First-principles data

| crystal | symmetry | theory | result |
|---|---|---|---|
| Cs₂HgGe | Cmcm, no. 63 | r²SCAN | crystallographic density D_x 5.40 g/cc; formation energy ΔE_cp relative to the most competing phases 29 meV per atom; E_coh 1.68 eV/atom |
| Tl₃AsTe₃ | P2₁3, no. 198 | r2SCAN+rVV10 | compression modulus 22 GPa |